DFT results

Boltzmann equation in r²SCAN+rVV10 run on monoclinic ordered HgAs0.5P1.5 [Pc, no. 7], temperature: 300 finished: average lattice thermal conductivity at 300 K from the Boltzmann transport equation with r2SCAN = 1.23 W m-1 K-1, lattice thermal conductivity along the least conductive direction at 300 K (BTE, r2SCAN) = 0.98 W m-1 K-1, κL,max/κL,min at 300 K (r2SCAN, BTE) = 1.47, mean ratio of phonon line width to phonon frequency at 300 K (DFT-BTE, r2SCAN) = 2.71 %, off-diagonal fraction κOD/κL at 300 K (BTE, r2SCAN) = 4.70 %
Boltzmann equation in r²SCAN run on tetragonal chalcocite (Cu2S), temperature: 300 finished: average lattice thermal conductivity at 300 K from the Boltzmann transport equation with r2SCAN = 1.11 W m-1 K-1, lattice thermal conductivity along the least conductive direction at 300 K (BTE, r2SCAN) = 0.91 W m-1 K-1, κL,max/κL,min at 300 K (r2SCAN, BTE) = 1.33, mean relative phonon linewidth at 300 K (r2SCAN) = 6.2 %, relative coherence contribution to the lattice thermal conductivity at 300 K (r2SCAN) = 20 %; vs observed: Cu2S (phase not stated): thermal conductivity = 0.00418 W/(cm K) (293.2 K, electrical conductivity 370 S/cm)